Computed values

With r2SCAN+U, we obtain for Y2Cu2O5 in P21/m a B0 of 127 GPa.
Calculations on Cu2RhO2F in P2/m with r²SCAN yield a ρ_calc of 6.31 g/cc, an energy above the convex hull of competing phases of 64 meV atom⁻¹ and a cohesive energy per atom of 4.23 eV atom⁻¹.
Calculations on Cr7Ge in P-4m2 with r²SCAN yield a shear modulus of elasticity of 99.6 GPa and a Young's modulus of 215 GPa.
With HSE06, we obtain for ScAuSi in F-43m, cubic a calculated band gap Eg of 0.62 eV.
With r²SCAN, we obtain for PuCmFe4 in F-43m, cubic a volume per atom of 16.5 A^3/atom.
With HSE06, we obtain for RuV2O5 in C2/c, monoclinic a calculated minimum vertical gap between the valence and conduction bands of 1.38 eV and a ρ_calc of 5.67 g/cc.
With r²SCAN, we obtain for SrInO2(NO2) in P-1, triclinic a ρ_calc of 4.85 g/cc, an energy above the convex hull of competing phases of 80 meV atom⁻¹ and a cohesive energy per atom of 4.57 eV atom⁻¹.
With r²SCAN, we obtain for FeSi (31-1) in C2/m, monoclinic a work function of 4.47 eV.
With r²SCAN, we obtain for RuIr2O6 (110) in P42/mnm, tetragonal a surface energy of 1.64 J m⁻².
Calculations on YGaO3 in I41/a, tetragonal (non-spin-polarized) with r²SCAN yield a ρ_calc of 5.61 g/cc and a cohesive energy per atom of 6.12 eV atom⁻¹.
With r2SCAN+rVV10, we obtain for LiSrAs in Pnma, orthorhombic a calculated band gap Eg of 1.44 eV.
With r²SCAN, we obtain for Na3Os5Pb2 in P-3m1, trigonal a ρ_calc of 10.84 g/cc, an energy above the convex hull of competing phases of 97 meV atom⁻¹, a cohesive energy per atom of 4.98 eV atom⁻¹ and a DOS at EF of 0.55 per eV per atom.
Calculations on Al2TaO5 in P-1, triclinic with r²SCAN yield an enthalpy of formation of -3.06 eV atom⁻¹.
Calculations on Ca2HfRuO6 in Cc, monoclinic with r²SCAN yield a volume per atom of 12.0 A^3/atom.
With r²SCAN, we obtain for Sr3BiMnFeSb2O12 in Cc, monoclinic an enthalpy of formation of -2.17 eV atom⁻¹.
With r²SCAN, we obtain for FeMo2O4 in Ima2, orthorhombic a shear modulus of elasticity of 67 GPa and a Young's modulus of 179 GPa.
With r²SCAN, we obtain for Th2Tc3Co in C2/m, monoclinic a net spin moment of 0.00 μ_B/atom.
With DD-r2SCANH with spin-orbit coupling, we obtain for In2GeTe4 in I-4, tetragonal a calculated band gap Eg of 1.07 eV.
With r²SCAN, we obtain for Ca2MgP2 in Cmc21, orthorhombic an enthalpy of formation of -1.25 eV atom⁻¹.
Calculations on MoO2F in P4/mbm with r2SCAN+rVV10 yield a ρ_calc of 4.34 g/cc, an energy above the convex hull of competing phases of 104 meV atom⁻¹, a cohesive energy per atom of 5.41 eV atom⁻¹ and a DOS at EF of 0.36 per eV per atom.
Calculations on Ba5CAs2 in I41/a, tetragonal with r²SCAN yield an enthalpy of formation of -0.81 eV atom⁻¹.
Calculations on Sr2Ga2Si3O9 in R3, rhombohedral with r²SCAN yield an enthalpy of formation of -2.64 eV atom⁻¹.
With r²SCAN, we obtain for WMn in Pm-3m, cubic an enthalpy of formation of 0.27 eV atom⁻¹.
Calculations on MnPd in P4/mmm with r²SCAN yield an enthalpy of formation of -0.39 eV atom⁻¹.